Computed values

Compound & Symmetry & experimental value & Theory & Formation energy from the elements [eV/atom] \\
\hline
CuNi$_2$O$_4$ & Fd-3m, No. 227 & - & DFT (r2SCAN) & -1.00 \\
Na$_2$Cr$_3$Hf$_4$Si$_3$O$_{24}$ & P-1, No. 2 & - & DFT (r2SCAN) & -2.74 \\
Ti2O3F2 & Immm & - & DFT (r2SCAN) & -3.46 \\
(SF3)(BF4) & P213 & (SF3)(BF4) (phase not stated): formation enthalpy = -2025 kJ/mol (298 K) & r2SCAN+rVV10 & -2.37 \\
FeAl3O6 & R3 & - & r2SCAN+U & -2.94 \\
HfSnO$_4$ & P2$_1$2$_1$2, No. 18 & - & DFT (r2SCAN) & -2.80 \\
NbMo2Al & P4122 & - & DFT (r2SCAN) & -0.27 \\
ordered In$_{0.875}$Ga$_{0.125}$Se & R3m, No. 160 & - & DFT (r2SCAN) & -0.68 \\
K$_4$BeSb$_2$ & R-3m, No. 166 & - & r2SCAN+rVV10 & -0.48 \\
NaAgAs$_2$ & Pna2$_1$, No. 33 & - & hybrid DFT (HSE06) & -0.20 \\
TiPdAs & P-62m, No. 189 & - & r2SCAN+rVV10 & -0.80 \\
orthorhombic CdP$_2$ & - & - & DFT (r2SCAN) & -0.20 \\
Pd5Au2O8 & Immm & - & DFT (r2SCAN) & -0.45 \\
Cu$_4$Ti$_3$O$_8$ & R-3m, No. 166 & - & r2SCAN+U & -2.11 \\
Be5CO5 & Cm & - & DFT (r2SCAN) & -2.47 \\
Bi$_2$O(SeO$_4$)$_2$ & P-1, No. 2 & - & DFT (r2SCAN) & -0.95 \\
MgPdF$_6$ & Pn-3, No. 201 & - & DFT (LDA) & -2.33 \\
SbOF & P4$_1$, No. 76 & - & DFT (r2SCAN) & -1.86 \\
Ru$_3$Os$_6$Ga$_3$Al$_3$GeSi$_8$ & P-1, No. 2 & - & DFT (r2SCAN) & -0.48 \\
Nd$_3$CuO & Cmcm, No. 63 & - & DFT (r2SCAN) & -1.26 \\
Sc5Ta2B12 & R-3m & - & DFT (r2SCAN) & -0.87 \\
Pt$_2$HgIn$_3$ & Pn-3m, No. 224 & - & r2SCAN+rVV10 & -0.43 \\
HfSbTe & P4/nmm, No. 129 & - & r2SCAN+D4 & -0.54 \\
PtBe2Al & Fm-3m & - & DFT (r2SCAN) & -0.47 \\
Mo(PO$_4$)N & P4/n, No. 85 & - & r2SCAN+rVV10 & -1.86 \\
Nb2MoSe & P4/nmm & - & DFT (r2SCAN) & -0.43 \\
BaSe3 & P-421m & - & r2SCAN+rVV10 & -1.27 \\
MgTi$_2$N$_3$ & Immm, No. 71 & - & DFT (r2SCAN) & -1.70 \\
Ir$_4$ZnAl$_3$ & Im-3m, No. 229 & - & DFT (r2SCAN) & -0.88 \\
Ca$_4$Mn$_4$Sn$_3$Sb & P4mm, No. 99 & - & DFT (r2SCAN) & -0.57 \\
Li3LuAt6 & P312 & - & r2SCAN+rVV10 & -1.16 \\
SiB$_2$O$_5$ & Pbam, No. 55 & - & DFT (r2SCAN) & -2.58 \\